Calculated properties

We ran HSE06 hybrid DFT on Zn interstitial near the amorphous HfO$_{2}$/amorphous InGaZn$_{4}$O$_{7}$ interface (0.5 Å into the amorphous HfO2 from interface 2, bonded to 5 O at charge +2) (remark: one site in one model; shallow levels aren't counted) and found that its most stable charge state over the full E$_{F}$ range of the a-InGaZn$_{4}$O$_{7}$ bandgap is 2 e.

When silicon substituting for aluminum near the interface of amorphous Al$_{2}$O$_{3}$ on amorphous InGaZn$_{4}$O$_{7}$ (d = 5.2 Å from interface 1 into a-Al$_{2}$O$_{3}$, local coordination 4 × O) is calculated with HSE06 hybrid DFT (remark: one site in one model; shallow levels aren't counted), the most stable charge state over the full E$_{F}$ range of the a-InGaZn$_{4}$O$_{7}$ bandgap is 1 e.